Calculations on NaInTe (Cmcm) with r2SCAN+rVV10, harmonic yield a root-mean-square displacement of Na along one axis at 298 K by r2SCAN with dispersion forces of 0.190 Å.